Simulation summary

Ti2Sn3 in Cmce | PBEsol+DMFT at 600 K with a fixed double counting, paramagnetic | paramagnetic DMFT band gap 0.0 eV | m*/m$_{band}$ (DMFT) 1.19 | DMFT electronic specific heat coefficient per formula unit 7.5 mJ/(mol K²) | maximum root-mean-square z component of the instantaneous local moment in DMFT 1.68 μ_B | largest persistent on-site moment along one axis in the paramagnetic DMFT solution 0.19 μ_B
Hf$_3$AsN in Cmcm | r2SCAN | shear modulus G 104 GPa | Young's modulus (Y) 262 GPa